Calculations on CsK₂BAs₂ (space group C2/c) with r²SCAN+rVV10 shifted to the HSE06 gap yield a calculated absorption threshold measured from the band-gap energy of 0.50 eV, a photon energy at which the direct absorption coefficient reaches 10 μm⁻¹ of 2.70 eV, a direct contribution to the absorption coefficient at 589 nm of 0.00 per μm and a theoretical maximum power conversion efficiency of a 0.5 μm thick solar cell from direct absorption of 8.4 %.